Crystal	Symmetry	Case	Functional	Remark	Result	experimental value
rock-salt SnP	Fm-3m	-	G0W0@r2SCAN	-	excited-electron lifetime at 2 eV from one-shot GW 13.5 fs; electron IMFP at 2 eV (G0W0) 14.7 nm; electron IMFP at 5 eV (G0W0) 2.9 nm; τh at 2 eV (G₀W₀) 12.5 fs; hole IMFP at 2 eV (G0W0) 12.3 nm	-
RePN4	I-4, No. 82	-	r²SCAN	-	atomic volume 19.0 Å3/atom	-
scandium sesquitelluride	Immm, No. 71	-	HSE06+D3	without spin-orbit coupling	calculated bandgap 0.29 eV	-
Ag2CuAsS4	Pc	-	HSE	-	calculated bandgap 1.53 eV	-
Nb2O3F3	I2_13, No. 199	-	r2SCAN, from the Fermi surface	-	average plasma frequency 2.24 eV	-
MgIn6As4Se4	P-42m, No. 111	-	r2SCAN+rVV10	-	atomic volume 28.2 Å3/atom	-
indium monoarsenide	Pbam, No. 55	-	r2SCAN+rVV10	-	volumetric mass density 5.54 g/cm³; decomposition energy (negative if stable) 27 meV atom⁻¹; E_coh 3.19 eV/atom	InAs (F-43m): density 5.655 g/cm³ (single crystal, 293 K), cohesive energy 3.1 eV per atom (298 K)
Li2AgCu3O6	C2/m, No. 12	temperature: 300	r2SCAN+U	-	lattice thermal conductivity along the most conductive direction at 300 K (BTE, r2SCAN+U) 23.27 W m⁻¹ K⁻¹; directionally averaged isotopically pure lattice thermal conductivity κ_lat at 300 K from the Boltzmann transport equation with r²SCAN+U 9.66 W m⁻¹ K⁻¹; Γ_4ph/Γ_total of heat-carrying phonons at 300 K (r2SCAN+U, BTE) 16.0 %; Λ50 (r2SCAN+U phonon BTE, 300 K) 10.8 nm; r2SCAN+U phonon thermal conductivity in the a direction at 300 K from Boltzmann transport theory 3.02 W m⁻¹ K⁻¹; b-axis lattice thermal conductivity κl at T = 300 K from Boltzmann transport theory at the r²SCAN+U level 23.27 W m⁻¹ K⁻¹	-
Ni2TiTe2	Pmma	-	r²SCAN	-	RMS Fermi velocity vF,rms 3.19 10⁵ m/s; plasma frequency along the a axis 2.78 eV; ωp,b 3.54 eV; plasma frequency for light polarized along c 0.62 eV	-
MoOF3	Imm2	temperature: 300	Boltzmann equation in r2SCAN+U+rVV10	without scattering by spins	average lattice thermal conductivity at 300 K from the Boltzmann transport equation with r2SCAN+U 3.95 W m⁻¹ K⁻¹; lattice thermal conductivity κl along the lowest-conductivity direction at 300 K, calculated using r²SCAN+U with a dispersion correction 2.02 W m⁻¹ K⁻¹; r2SCAN+U Boltzmann-transport phonon thermal conductivity anisotropy factor (highest/lowest direction) at T = 300 K 3.40	-
Be2B2O5	Cm, No. 8	-	DD-r2SCANH	-	DD-r²SCANH Eg(min. direct) − Eg(fundamental) 0.00 eV	-
ZnAl2SiN4	I-42m, No. 121	temperature: 300, grain: 20	r²SCAN	-	c-axis lattice thermal conductivity at 300 K from the Boltzmann transport equation with r2SCAN 72.42 W m⁻¹ K⁻¹	-
Li8(NO3)6(O2)	P21/c	-	r2SCAN+rVV10	-	formation energy -1.13 eV/atom	-
CsGaSBr2	C2/m, No. 12	-	HSE	-	formation energy -1.33 eV/atom	-
Zn5OS4	I-4, No. 82	-	r2SCAN+rVV10	-	calculated bandgap 2.14 eV	-
Zr4P3Te2	P-3m1, No. 164	-	r2SCAN+D4	-	volumetric mass density 5.91 g/cm³; decomposition energy (negative if stable) 20 meV atom⁻¹; DOS(EF) 0.41 per eV per atom	-